Computed values

the gas-phase silylation MoO2Cl2 + SiH2Cl2 → MoO2(SiHCl2)Cl + HCl | ωB97X-D3(BJ) | new H–Cl bond length in the second product: 1.28 Å | second-product Mayer bond order for the newly created H–Cl bond: 0.99
hydroxylated monoclinic HfO2(-111), with 2.3 terminal OH and 2.3 bridging OH per nm², band of the Hf-Cl stretch of Cl bonded to Hf (mixed with the skeletal bend at Hf bonded to three Cl and three O; skeletal bend at Hf bonded to Cl and six O; one mode per cell) at the reacting site before the step O-HfCl3* + H2O → O-HfCl2(OH)* + HCl (earlier: HfCl4 binds at O-H and loses Cl as HCl), 1.3 nm² cell | rev-vdW-DF2 (remark: such values missed their lab check in r2SCAN+rVV10; less sure, as it couples to atoms that were held) | harm. freq.: 349 cm⁻¹
amorphous InGaZnO$_{4}$, Zn atom (bonded to 4 O and 1 H; to 3 O without the defect; 2.02 Å from the defect) at an O vacancy holding one H (charge +1; as H on metal; the missing O was bonded to 1 Ga and 2 Zn; nearest metals Zn at 1.9 Å, Zn at 2.1 Å, Ga at 2.1 Å, Zn at 2.8 Å and In at 3.3 Å) | r2SCAN (remark: such values missed their lab check; a learned potential made the glass; includes a lasting rearrangement of the glass) | zinc-67 quadrupolar coupling C_Q: 17.5 MHz | asymmetry parameter of the nuclear quadrupole interaction: 0.57
β-Si3N4(0001) with 6.0 OH and 6.0 NH per nm², after replacing 4.0 OH per nm² by F, reaction OH(surface) + HF(g) → F(surface) + H2O(g), 1.50 nm² cell | RPBE//r2SCAN+rVV10 (remark: not checked against measurements; the starting surface has a lower form) | average reaction energy from zero to this coverage: -0.47 eV | mean reaction energy between 2.0 nm⁻² and this coverage: -0.46 eV
amorphous mixed oxide of indium, gallium and zinc in the atomic proportions 1:3:2, Ga atom (bonded to 4 O; 3.56 Å from the defect) (the higher in coupling of 2 such) at an O vacancy holding one H (charge -1; as H on metal; the missing O was bonded to 3 Ga; nearest metals Ga at 1.6 Å, Ga at 1.8 Å, Ga at 2.1 Å, Ga at 3.4 Å and Ga at 3.6 Å) | LAK on r2SCAN geometries (remark: such values missed their lab check; a learned potential made the glass; metals trap two of the electrons, and in HSE06 such forms are almost never as stable as charge +1) | ⁷¹Ga quadrupole coupling constant (C_Q): 15.3 MHz
initially bare Si0.5Ge0.5(100), with buckled dimers (p(2×2)), after adsorbing 6.5 Br per nm², reaction HBr(g) → Br(surface) + 1/2 H2(g), 1.23 nm² cell | HSE06//r2SCAN+rVV10 (remark: r2SCAN+rVV10 missed its lab check on metals; one random arrangement of the alloy) | average reaction energy from zero to this coverage: -1.44 eV
anatase TiO$_{2}$ co-doped with 2 In substituting for Ti and 2 interstitial H per 8 formula units, lowest arrangement found, stress-free, space group P1, the ideal anatase cell's axes a ≤ b | PBEsol on r2SCAN+rVV10 geometries (remark: not checked against measurements) | average Born effective charge of O along the a axis: -2.77 e | avg. O Born effective charge (BEC, bb component): -2.86 e | site-averaged BEC of O along c: -2.40 e | average Born effective charge of H along the a axis: 0.96 e | avg. H Born effective charge (BEC, bb component): 0.96 e | site-averaged BEC of H along c: 0.37 e
InP (F-43m), in shear on (001) along [100], other stresses relaxed | r2SCAN (remark: this method missed its lab check) | normalized ideal shear strength τ$_{max}$/G: 0.250
gas-phase dissociative ionization e⁻ + Bi(vinyl)3 → Bi(vinyl)2⁺ + C2H3 + 2 e⁻ | PBE0-D3(BJ)//ωB97X-D3(BJ) (remark: not checked against measurements) | minimum energy thermochemically required for the reaction at 0 K: 9.30 eV
aqueous-phase Si–N bond cleavage by H2O in the silicon nitride model cluster Si(NH$_{2}$)F$_{2}$-NHSiH$_{3}$, 3 further explicit waters, in pure water, associative path | PBE0-D3(BJ)/SMD//B3LYP-D4 (remark: this method missed its lab check) | ΔG(TS4) vs. separated reactants (Si-O formation, 25 °C): 15.6 kJ/mol | Gibbs free energy change from the separated reactants to the fourth intermediate (an adduct) at 25 °C: 6.4 kJ/mol | relative Gibbs free energy of TS5 (2 H transfers, 25 °C, separated reactants = 0): 19.8 kJ/mol | ΔG(INT5, adduct) at 25 °C relative to separated reactants: -38.9 kJ/mol | relative free energy of TS6 (Si-N scission, 25 °C, isolated reactants = 0): -17.5 kJ/mol | ΔG$_{PC}$ relative to isolated reactants (T = 25 °C): -55.6 kJ/mol
gaseous Ni(NH3)⁺, doublet, cation of: amminenickel | ωB97X-D3(BJ) | Ni–N distance: 1.995 Å
chlorine-passivated silicon (001) 2×1 surface at −1.5% strain parallel to the surface, reaction H2(g) + Cl* → H* + HCl(g) (exchange with a surface group; the two bonds swap partners) at a surface Si atom, 2.29 nm² cell | r2SCAN+rVV10 (remark: not checked against measurements) | activation barrier relative to the adsorbed state: 2.05 eV | ΔE$_{TS}$ with reactants at infinite separation as reference: 2.02 eV | reverse activation barrier measured from the adsorbed final state: 1.40 eV